DFT results

PET-OMat-S (machine-learned potential) gives intermetallic TiPt2Cu (I4/mmm) a modulus of rigidity (Hill average) of 88.58 GPa, a VRH Young's modulus of 232.0 GPa, an elastic tensor component C11 of 276.0 GPa, an elastic tensor component C12 of 171.9 GPa, an elastic tensor component C13 of 159.9 GPa and an elastic tensor component C33 of 290.4 GPa.

HSE06 gives intermetallic FeRuPd6Ni4 (C2/m) a magnetic moment of 1.0 Bohr magnetons per atom.